When Tl2PdSe2 [Pm-3m] is calculated with DFT-HSE06, the theoretical bandgap is 0.23 eV.